First-principles data

According to r2SCAN+rVV10, ZrMgBa2Se5 in Cmc2_1, orthorhombic has an electric field gradient Vzz at Mg of 2.11 ×10²¹ V/m², an EFG asymmetry parameter η at the Mg site of 0.47, an absolute value of the nuclear quadrupole coupling constant of magnesium of 10.2 MHz, a highest pure quadrupole resonance frequency of magnesium of 2.93 MHz, an electric field gradient Vzz at Zr of -7.39 ×10²¹ V/m² and an EFG asymmetry parameter η at the Zr site of 0.40.
At the r2SCAN+rVV10 level, AlAgRb2Sb2 in Ibam, orthorhombic shows an electric field gradient Vzz at Al of -0.67 ×10²¹ V/m², an EFG asymmetry parameter η at the Al site of 0.45, an absolute value of the nuclear quadrupole coupling constant of aluminum of 2.37 MHz, a highest pure quadrupole resonance frequency of aluminum of 0.685 MHz, an electric field gradient Vzz at Sb of -3.69 ×10²¹ V/m² and an EFG asymmetry parameter η at the Sb site of 0.96.
At the DFT (r2SCAN) level, Ag3FeC6N6 in P-31m, trigonal shows an electric field gradient Vzz at Ag of -25.5 ×10²¹ V/m², an EFG asymmetry parameter η at the Ag site of 0.09, an electric field gradient Vzz at Fe of 11.3 ×10²¹ V/m², an EFG asymmetry parameter η at the Fe site of 0.58, an electric field gradient Vzz at C of -5.63 ×10²¹ V/m² and an EFG asymmetry parameter η at the C site of 0.01.
According to DFT (r2SCAN), Ti2Hf4C3S3 in C2/c, monoclinic has an electric field gradient Vzz at Ti of 1.47 ×10²¹ V/m², an EFG asymmetry parameter η at the Ti site of 0.35, an absolute value of the nuclear quadrupole coupling constant of titanium of 8.78 MHz and a highest pure quadrupole resonance frequency of titanium of 1.86 MHz.
At the r2SCAN+rVV10 level, GdO4N in Aem2, orthorhombic shows an electric field gradient Vzz at Gd of 10.1 ×10²¹ V/m², an EFG asymmetry parameter η at the Gd site of 0.16, an absolute value of the nuclear quadrupole coupling constant of gadolinium of 309 MHz, a highest pure quadrupole resonance frequency of gadolinium of 155 MHz, an electric field gradient Vzz at N of 1.21 ×10²¹ V/m² and an EFG asymmetry parameter η at the N site of 0.58.
At the DFT (r2SCAN) level, Nb3TiC2As2 in P3m1, trigonal shows an electric field gradient Vzz at Ti of 0.78 ×10²¹ V/m², an EFG asymmetry parameter η at the Ti site of 0.00, an absolute value of the nuclear quadrupole coupling constant of titanium of 4.68 MHz and a highest pure quadrupole resonance frequency of titanium of 1.00 MHz.
At the DFT (r2SCAN) level, AlTaHf2 in P4/mmm, tetragonal shows an electric field gradient Vzz at Hf of 2.66 ×10²¹ V/m², an EFG asymmetry parameter η at the Hf site of 0.00, an absolute value of the nuclear quadrupole coupling constant of hafnium of 216 MHz, a highest pure quadrupole resonance frequency of hafnium of 46.4 MHz, an electric field gradient Vzz at Ta of 20.8 ×10²¹ V/m² and an EFG asymmetry parameter η at the Ta site of 0.00.
At the r2SCAN+rVV10 level, La5SbS4 in I4/mmm shows an electric field gradient Vzz at Sb of 4.45 ×10²¹ V/m², an EFG asymmetry parameter η at the Sb site of 0.00, an absolute value of the nuclear quadrupole coupling constant of antimony of 58.5 MHz and a highest pure quadrupole resonance frequency of antimony of 17.5 MHz.
According to DFT (r2SCAN), InGa5Sn in P4/mmm has an electric field gradient Vzz at In of 5.31 ×10²¹ V/m², an EFG asymmetry parameter η at the In site of 0.00, an absolute value of the nuclear quadrupole coupling constant of indium of 99.1 MHz and a highest pure quadrupole resonance frequency of indium of 16.5 MHz.
At the DFT (r2SCAN) level, SnInBa4 in C2/c, monoclinic shows an electric field gradient Vzz at In of 16.3 ×10²¹ V/m², an EFG asymmetry parameter η at the In site of 0.25, an absolute value of the nuclear quadrupole coupling constant of indium of 305 MHz, a highest pure quadrupole resonance frequency of indium of 50.5 MHz, an electric field gradient Vzz at Sn of 13.1 ×10²¹ V/m² and an EFG asymmetry parameter η at the Sn site of 0.24.
At the DFT (r2SCAN) level, Ba2Ni4Ga3Ge in P-4m2 shows an electric field gradient Vzz at Ba of -7.76 ×10²¹ V/m², an EFG asymmetry parameter η at the Ba site of 0.12, an absolute value of the nuclear quadrupole coupling constant of barium of 44.3 MHz, a highest pure quadrupole resonance frequency of barium of 22.2 MHz, an electric field gradient Vzz at Ge of -6.61 ×10²¹ V/m² and an EFG asymmetry parameter η at the Ge site of 0.00.
According to r2SCAN+rVV10, C6H6BBrO2 in P-1 has an electric field gradient Vzz at B of 3.11 ×10²¹ V/m², an EFG asymmetry parameter η at the B site of 0.44, an absolute value of the nuclear quadrupole coupling constant of boron of 3.05 MHz, a highest pure quadrupole resonance frequency of boron of 1.57 MHz, an electric field gradient Vzz at Br of 72.7 ×10²¹ V/m² and an EFG asymmetry parameter η at the Br site of 0.07.
According to DFT (r2SCAN), LiOsF6 in R-3 has an electric field gradient Vzz at Li of -0.013 ×10²¹ V/m², an EFG asymmetry parameter η at the Li site of 0.00, an absolute value of the nuclear quadrupole coupling constant of lithium of 0.013 MHz, a highest pure quadrupole resonance frequency of lithium of 0.006 MHz, an electric field gradient Vzz at F of 14.4 ×10²¹ V/m² and an EFG asymmetry parameter η at the F site of 0.06.
At the r2SCAN+U level, Pu2CsCl11 in Ibam, orthorhombic shows an electric field gradient Vzz at Cs of -3.05 ×10²¹ V/m², an EFG asymmetry parameter η at the Cs site of 0.36, an absolute value of the nuclear quadrupole coupling constant of cesium of 0.253 MHz and a highest pure quadrupole resonance frequency of cesium of 0.054 MHz.
At the DFT (r2SCAN) level, AlWV2 in P4/mmm, tetragonal shows an electric field gradient Vzz at Al of -1.23 ×10²¹ V/m², an EFG asymmetry parameter η at the Al site of 0.00, an absolute value of the nuclear quadrupole coupling constant of aluminum of 4.36 MHz and a highest pure quadrupole resonance frequency of aluminum of 1.31 MHz.
According to DFT (r2SCAN), Hg3FrF9 in P6/mmm, hexagonal has an electric field gradient Vzz at Fr of 7.83 ×10²¹ V/m² and an EFG asymmetry parameter η at the Fr site of 0.00.
According to DFT (r2SCAN), ULi4K2O6 in P-3m1, trigonal has an electric field gradient Vzz at K of -0.47 ×10²¹ V/m², an EFG asymmetry parameter η at the K site of 0.00, an absolute value of the nuclear quadrupole coupling constant of potassium of 0.685 MHz, a highest pure quadrupole resonance frequency of potassium of 0.343 MHz, an electric field gradient Vzz at U of 29.2 ×10²¹ V/m² and an EFG asymmetry parameter η at the U site of 0.00.
According to DFT (r2SCAN), BiZrIrO6 in P-31c has an electric field gradient Vzz at Bi of -8.01 ×10²¹ V/m², an EFG asymmetry parameter η at the Bi site of 0.00, an absolute value of the nuclear quadrupole coupling constant of bismuth of 81.7 MHz, a highest pure quadrupole resonance frequency of bismuth of 13.6 MHz, an electric field gradient Vzz at Zr of 5.13 ×10²¹ V/m² and an EFG asymmetry parameter η at the Zr site of 0.00.
According to DFT (r2SCAN), GaCuPt2La in I-4m2, tetragonal has an electric field gradient Vzz at La of 10.1 ×10²¹ V/m², an EFG asymmetry parameter η at the La site of 0.00, an absolute value of the nuclear quadrupole coupling constant of lanthanum of 50.1 MHz, a highest pure quadrupole resonance frequency of lanthanum of 10.7 MHz, an electric field gradient Vzz at Cu of 0.33 ×10²¹ V/m² and an EFG asymmetry parameter η at the Cu site of 0.00.
According to DFT (r2SCAN), CuCaGe3 in I4mm, tetragonal has an electric field gradient Vzz at Ca of 0.41 ×10²¹ V/m², an EFG asymmetry parameter η at the Ca site of 0.00, an absolute value of the nuclear quadrupole coupling constant of calcium of 0.408 MHz, a highest pure quadrupole resonance frequency of calcium of 0.087 MHz, an electric field gradient Vzz at Cu of -1.79 ×10²¹ V/m² and an EFG asymmetry parameter η at the Cu site of 0.00.
At the DFT (r2SCAN) level, BiFeY4 in C2/c, monoclinic shows an electric field gradient Vzz at Fe of 1.64 ×10²¹ V/m², an EFG asymmetry parameter η at the Fe site of 0.11, an electric field gradient Vzz at Bi of 27.4 ×10²¹ V/m², an EFG asymmetry parameter η at the Bi site of 0.24, an absolute value of the nuclear quadrupole coupling constant of bismuth of 280 MHz and a highest pure quadrupole resonance frequency of bismuth of 46.4 MHz.
At the DFT (r2SCAN) level, ThCu2Ba2S5 in C2/m, monoclinic shows an electric field gradient Vzz at Ba of 5.07 ×10²¹ V/m², an EFG asymmetry parameter η at the Ba site of 0.83, an absolute value of the nuclear quadrupole coupling constant of barium of 28.9 MHz, a highest pure quadrupole resonance frequency of barium of 16.1 MHz, an electric field gradient Vzz at Cu of 1.55 ×10²¹ V/m² and an EFG asymmetry parameter η at the Cu site of 0.54.
According to DFT (r2SCAN), YHf3Rh4 in R-3m has an electric field gradient Vzz at Y of -2.17 ×10²¹ V/m² and an EFG asymmetry parameter η at the Y site of 0.00.
According to DFT (r2SCAN), Bi6Ca5O8Br12 in Immm, orthorhombic has an electric field gradient Vzz at O of -4.93 ×10²¹ V/m², an EFG asymmetry parameter η at the O site of 0.55, an absolute value of the nuclear quadrupole coupling constant of oxygen of 3.05 MHz and a highest pure quadrupole resonance frequency of oxygen of 0.869 MHz.